NaAsS$_{2}$ (C2/c); HSE03; CBM effective mass: 0.42 mₑ
Sc$_{3}$S$_{2}$ (R$\bar{3}$m); MACE-MPA-0 (machine-learned potential); V/N: 19.5 Å³/atom